Calculated properties

We ran G0W0@ωB97X-D3(BJ)//ωB97X-D3(BJ) on gaseous Sn(NMe2)4 (name: tetrakis(dimethylamido)tin (TDMASn)) (remark: not checked against measurements) and found that its binding energy of occupied level 8 (counted from the highest, with levels of like energy grouped) is 13.8 eV, its binding energy of occupied level 9 (counted from the highest, with levels of like energy grouped) is 14.7 eV, its binding energy of occupied level 10 (counted from the highest, with levels of like energy grouped) is 15.0 eV, its binding energy of occupied level 11 (counted from the highest, with levels of like energy grouped) is 15.1 eV, its binding energy of occupied level 12 (counted from the highest, with levels of like energy grouped) is 15.6 eV and its binding energy of occupied level 13 (counted from the highest, with levels of like energy grouped) is 15.8 eV.